Computed values

We ran r2SCAN+U+rVV10 on Fr3Mn2Br7 in I4/mmm and found that its absolute local spin moment on Mn including SOC is 4.52 μ_B.
We ran r2SCAN on CPuRu2Si in #63 and found that its absolute local spin moment on Pu including SOC is 4.24 μ_B.
When Br2I4Rb2U in #12 is calculated with r2SCAN+U, the absolute local spin moment on U including SOC is 1.87 μ_B.
We ran r2SCAN+rVV10 on AgCl6Ra2 in #14 and found that its absolute local spin moment on Ag including SOC is 0.38 μ_B and its net spin moment with SOC is 1.00 μB per formula unit.
When BiLi4MnO6 in #5 is calculated with r2SCAN+U, the absolute local spin moment on Mn including SOC is 3.33 μ_B.
We ran r2SCAN+rVV10 on Br5Cs2IRe in #107 and found that its absolute local spin moment on Re including SOC is 1.93 μ_B.
We ran r2SCAN+rVV10 on Sr2CeNpAs4 in P2/m and found that its absolute local spin moment on Np including SOC is 2.98 μ_B.
When I8Na2Tc in #12 is calculated with r2SCAN+rVV10, the absolute local spin moment on Tc including SOC is 2.34 μ_B.
We ran r2SCAN on K3NpO8P2 in #11 and found that its absolute local spin moment on Np including SOC is 3.35 μ_B and its net spin moment with SOC is 3.89 μB per formula unit.
We ran r2SCAN on cubic double perovskite Ba2O6ReZn and found that its absolute local spin moment on Re including SOC is 0.43 μ_B and its net spin moment with SOC is 0.95 μB per formula unit.
When Ba3Np2O9Zn in #164 is calculated with r2SCAN, the absolute local spin moment on Np including SOC is 1.63 μ_B.
When Fe2HfZr in #123 is calculated with r2SCAN, the absolute local spin moment on Fe including SOC is 1.25 μ_B.
When CsPu2Cl6 in C2/m is calculated with r2SCAN+U, the absolute local spin moment on Pu including SOC is 4.96 μ_B and the net spin moment with SOC is 10.72 μB per formula unit.
When CrNi2O6Sn in #146 is calculated with r2SCAN+U, the absolute local spin moment on Ni including SOC is 1.53 μ_B, the absolute local spin moment on Cr including SOC is 2.29 μ_B and the net spin moment with SOC is 6.00 μB per formula unit.
We ran r2SCAN+rVV10 on Sc2PuI6 in C2/m and found that its absolute local spin moment on Sc including SOC is 0.55 μ_B and its absolute local spin moment on Pu including SOC is 5.22 μ_B.
We ran r2SCAN+rVV10 on HgNpRbTe3 in #63 and found that its absolute local spin moment on Np including SOC is 3.73 μ_B and its net spin moment with SOC is 3.88 μB per formula unit.
When Br8H2NpRb in #2 is calculated with r2SCAN+rVV10, the absolute local spin moment on Np including SOC is 2.16 μ_B.
We ran r2SCAN on Au8V in #139 and found that its absolute local spin moment on V including SOC is 2.49 μ_B.
When LiNp2O8Pb in #12 is calculated with r2SCAN, the absolute local spin moment on Np including SOC is 0.39 μ_B and the net spin moment with SOC is 0.87 μB per formula unit.
We ran r2SCAN+U on BaMn2CmO5 in #123 and found that its absolute local spin moment on Mn including SOC is 3.69 μ_B, its Cm spin moment magnitude (with SOC) is 6.32 μ_B and its net spin moment with SOC is 6.80 μB per formula unit.
We ran r2SCAN+U+rVV10 on TlFe2I8 in C2/m and found that its absolute local spin moment on Tl including SOC is 0.14 μ_B and its absolute local spin moment on Fe including SOC is 3.76 μ_B.
When Br6Mn2Pb in #12 is calculated with r2SCAN+U+rVV10, the absolute local spin moment on Mn including SOC is 4.57 μ_B.
We ran r2SCAN+U on UNpO4 in R-3m and found that its absolute local spin moment on U including SOC is 1.58 μ_B, its absolute local spin moment on Np including SOC is 2.59 μ_B and its net spin moment with SOC is 4.76 μB per formula unit.
When Cr4MoW5 in #123 is calculated with r2SCAN, the absolute local spin moment on Cr including SOC is 0.09 μ_B and the net spin moment with SOC is 0.16 μB per formula unit.